Simulation summary

| formula | symmetry | case | method | remark | work function Φ [eV] |
|---|---|---|---|---|---|
| NiCuSrP<sub>2</sub> | No. 119 | (100) facet, 10.0-Å-thick slab | HSE | doubtful | 3.45 |
| RhWNb<sub>6</sub> | No. 139 | (100) facet, 11.4-Å-thick slab | r²SCAN | - | 4.38 |
| Ni<sub>7</sub>As<sub>2</sub>Te | No. 139 | (100) facet, 7.6-Å-thick slab | r2SCAN+rVV10 | - | 4.79 |
| InAuSr | No. 62 | (010) facet, 9.5-Å-thick slab | r²SCAN | - | 3.30 |
| AgTi<sub>2</sub> | No. 139 | (101) facet, 11.3-Å-thick slab | LDA | - | 3.25 |
| IrSc<sub>6</sub>Sb<sub>2</sub> | No. 189 | (10-10) facet, 19.8-Å-thick slab | GGA-PBEsol | - | 3.31 |
| Zn<sub>5</sub>Pd<sub>4</sub>Hf | No. 123 | (101) facet, 9.1-Å-thick slab | WC | - | 4.05 |
| Ru3Ga2Al | - | (010) film, about 13 Å thick ({110} on the underlying cubic axes), with In for the outermost Ga | vdW-DF3-opt1 | - | 4.58 |
| PtLaMg<sub>2</sub> | No. 63 | (010) facet, 15.5-Å-thick slab | mBEEF | - | 2.67 |
| PdAu2Sn6 | - | (100) film, about 10 Å thick (on the ordered crystal's own axes) | LDA | - | 4.48 |
| Al<sub>3</sub>IrLa | - | film, in (100) orientation,, ≈9 Å thick, Al → Ge substitution at the outermost Al sites | r²SCAN | - | 4.02 |
| In<sub>4</sub>CuNi | - | film, in (101) orientation,, approximately 7 Å thick, {111} in cubic notation | HSE | - | 4.09 |